First-principles data

orthorhombic HgMnGeS3 (space group Cmcm) by r²SCAN -> cell volume per atom 20.5 Å3/atom
monoclinic Ca2(SO4)(OH)2 (space group C2/c) by HSE06 -> calculated min. direct gap 7.25 eV, calculated E_g (with SOC) 7.07 eV
cubic Co4RhPd (space group F-43m) by r²SCAN -> plasma energy 5.76 eV, r.m.s. Fermi speed 4.09 ×10⁵ m/s, ρ_0λ product 8.69 ×10⁻¹⁶ Ω m², degree of transport spin polarisation 58 %
tetragonal BaRhIrB2 (space group I-4m2) by r²SCAN -> unscreened free-carrier plasma energy ħω_p 2.77 eV, lowest of the three principal unscreened plasma energies 2.27 eV, energy of the lowest plasmon mode 12.12 eV, percentage of solar radiation absorbed by an opaque slab 59 %, visible light transmission (VLT) through a 10 nm film 40 %, hyperbolic spectral bandwidth Δ(ħω) 0.00 eV
orthorhombic Sr2SiSe4 (space group Ama2) by r2SCAN+rVV10 -> conduction-band effective mass along c 0.42 mₑ, electron m* (∥ a) 0.56 mₑ, b-axis electron effective mass 0.75 mₑ
hexagonal BaAlSi (space group P63/mmc) by r²SCAN -> cell volume per atom 27.9 Å3/atom
monoclinic Bi3Se2S2 (space group C2/m) by r2SCAN+rVV10 -> elastic constant C11 40.1 GPa, elastic constant C12 42.9 GPa, elastic constant C13 28.9 GPa, elastic constant C22 78.0 GPa, elastic constant C23 47.2 GPa, elastic constant C33 47.4 GPa
tetragonal Pt2AgIn2 (space group P4/mbm) by r²SCAN -> C_abs/V of a small sphere in water (400–700 nm) 20 μm²/μm³, C_abs/V of a small sphere in water (700–1350 nm) 5.8 μm²/μm³
CuCoMnO4 (space group P4122) by r2SCAN+U -> ΔE_f -1.40 eV per atom
Ca4LaPd5 (space group P4/mmm) by r²SCAN -> CIE L* 82, redness (a*) -2, b* 16, C* 16
monoclinic tin(II) metaphosphate (space group P21/c) by r2SCAN+rVV10 shifted to the HSE06 gap -> n(0) 1.73, electronic contribution to the dielectric constant 2.98, index of refraction n for 589 nm light 1.75, long-wavelength birefringence 0.012, birefringence at 589 nm 0.013, Abbe number V_d 38
triclinic yttrium pyrogermanate (space group P-1) by r2SCAN + spin-orbit coupling -> SOC-induced valence-band spin splitting 0.00 meV, spin-splitting coefficient α_VB 0.00 eV Å, conduction-band spin splitting 0.00 meV, conduction band spin splitting parameter α_c 0.00 eV Å
hohmannite (Fe2O(SO4)2·8H2O) by r2SCAN+U+rVV10 -> occupation n_2p per O atom 5.0, O 2p-band center vs. VBM (occupied states) -3.16 eV
triclinic C19H16N2O2 (space group P-1) by r2SCAN+rVV10 shifted to the HSE06 gap -> refractive index at 589 nm for light polarized at 44° to a 1.60, refractive index n for 589 nm light polarised at 46° to the c axis 1.88, principal refractive index at 589 nm (34° from b) 2.15
C17H12O4 (space group P-1) by r2SCAN+rVV10 shifted to the HSE06 gap -> n(0) 1.84, electronic contribution to the dielectric constant 3.40, index of refraction n for 589 nm light 1.93, long-wavelength birefringence 0.481, birefringence at 589 nm 0.585, Abbe number V_d 12
Rh5Zn4Si (space group P4/mmm) by r²SCAN -> Im ε_inter at ħω = 0.5 eV 68, Im ε_inter at ħω = 0.75 eV 39, Im ε_inter at ħω = 1 eV 22, Im ε_inter at ħω = 1.25 eV 16, Im ε_inter at ħω = 1.5 eV 16, Im ε_inter at ħω = 2 eV 15